Formula & System & Functional & Remark & Result \\
\hline
zirconium diffusion along the Σ11 (113)[1-10] symmetric tilt grain boundary in face-centered cubic rhodium & - & PBEsol & the same calculation in r2SCAN missed its lab check & segregation energy referenced to the solute's lowest-energy site in bulk Rh (negative values favor segregation) -0.32 eV \\
reaction Ni(tmeda)Cl* + Al(CH3)3Cl* → Ni(tmeda)(CH3)Cl* + Al(CH3)2Cl* on Al/Ni-terminated NiAl(110) & tmeda: tetramethylethylenediamine & harmonic transition-state theory on optB88-vdW//rev-vdW-DF2 & the same calculation in rev-vdW-DF2 missed its lab check on barriers; a lower minimum lies just before the saddle; only an estimate, as no saddle converged; further bonds break past the saddle & log10 of the forward rate coefficient in s⁻¹ per surface site at 200 °C, for unit coverages of the reactants 2.7; log10 of the forward rate coefficient in s⁻¹ per surface site at 300 °C, for unit coverages of the reactants 4.4; log10 of the forward rate coefficient in s⁻¹ per surface site at 400 °C, for unit coverages of the reactants 5.6 \\
Ni(Me-amd)2 adsorbed on Ni/Si-terminated NiSi(111) precovered with 1.3 Me-amd per nm² & 1.54 nm² cell, Me-amd: N,N'-dimethylacetamidinate & optB88-vdW//rev-vdW-DF2 & the same calculation in rev-vdW-DF2 missed its lab check on clean surfaces & adsorption energy E_ads (negative = bound) -4.42 eV; adsorption energy difference from the bare surface (positive if weaker) 0.54 eV \\
the aqueous oxidation of the Ge-Si bond of Ge(OH)F2-SiH3 (a cluster model of SiGe) by peracetic acid & 3 further explicit waters, etchant at 1 mol/L, multistep oxidation & r2SCAN-D4/SMD//B3LYP-D4 & this method missed its lab check; B3LYP-D4 and ωB97M-V disagree, so the saddle may be misplaced; ωB97M-V's barriers for Ge and SiGe are far above those from measured etch rates & effective activation Gibbs energy at 25 °C (maximum rise above the lowest preceding minimum, reactants and off-path minima included) 32.5 kJ mol⁻¹; log10 of the Eyring rate constant per bond (s⁻¹) at 25 °C and 1 M etchant 7.1 \\